Computed values

CuGaSeS (I212121, #24), 300 K / r2SCAN / frequency ω at which the normalized cumulative κ_L of 100 nm grains reaches 50% 50 cm⁻¹ / frequency ω at which the normalized cumulative κ_L of 100 nm grains reaches 90% 95 cm⁻¹
LaTaO4 (lanthanum tantalate) (P2/c, #13), 600 K / r2SCAN / frequency ω at which the normalized cumulative κ_L of 100 nm grains reaches 50% 78 cm⁻¹ / frequency ω at which the normalized cumulative κ_L of 100 nm grains reaches 90% 431 cm⁻¹
Cu2FeInS4 (I-42m, #121), 300 K / r2SCAN / frequency ω at which the normalized cumulative κ_L of 100 nm grains reaches 50% 51 cm⁻¹ / frequency ω at which the normalized cumulative κ_L of 100 nm grains reaches 90% 99 cm⁻¹
CuWO4 (copper tungstate) (P-1, #2), 600 K / r2SCAN / frequency ω at which the normalized cumulative κ_L of 100 nm grains reaches 50% 61 cm⁻¹ / frequency ω at which the normalized cumulative κ_L of 100 nm grains reaches 90% 292 cm⁻¹
SrGeSe2 (Pmc21, #26), 300 K / r²SCAN+rVV10 / frequency ω at which the normalized cumulative κ_L of 100 nm grains reaches 50% 59 cm⁻¹ / frequency ω at which the normalized cumulative κ_L of 100 nm grains reaches 90% 134 cm⁻¹
Ba3Sc2TeO9 (P63mc, #186), 600 K / r2SCAN / frequency ω at which the normalized cumulative κ_L of 100 nm grains reaches 50% 62 cm⁻¹ / frequency ω at which the normalized cumulative κ_L of 100 nm grains reaches 90% 346 cm⁻¹
BaLaAgS3 (Pnma, #62), 300 K / r²SCAN+rVV10 / frequency ω at which the normalized cumulative κ_L of 100 nm grains reaches 50% 53 cm⁻¹ / frequency ω at which the normalized cumulative κ_L of 100 nm grains reaches 90% 119 cm⁻¹
BaTi2F10 (C2/c, #15), 300 K / r2SCAN / frequency ω at which the normalized cumulative κ_L of 100 nm grains reaches 50% 49 cm⁻¹ / frequency ω at which the normalized cumulative κ_L of 100 nm grains reaches 90% 453 cm⁻¹
Ga4GeSb2Te (I-42m, #121), 600 K / r²SCAN+rVV10 / frequency ω at which the normalized cumulative κ_L of 100 nm grains reaches 50% 57 cm⁻¹ / frequency ω at which the normalized cumulative κ_L of 100 nm grains reaches 90% 100 cm⁻¹
BaCaAg2P2 (P-3m1, #164), 300 K / r2SCAN / frequency ω at which the normalized cumulative κ_L of 100 nm grains reaches 50% 67 cm⁻¹ / frequency ω at which the normalized cumulative κ_L of 100 nm grains reaches 90% 141 cm⁻¹
Y3VO6 (Cmc21, #36), 300 K / r²SCAN+U / frequency ω at which the normalized cumulative κ_L of 100 nm grains reaches 50% 75 cm⁻¹ / frequency ω at which the normalized cumulative κ_L of 100 nm grains reaches 90% 239 cm⁻¹
TaSe3 (P21/m), at 600 K / r²SCAN+rVV10 / frequency ω at which the normalized cumulative κ_L of 100 nm grains reaches 50% 51 cm⁻¹ / frequency ω at which the normalized cumulative κ_L of 100 nm grains reaches 90% 150 cm⁻¹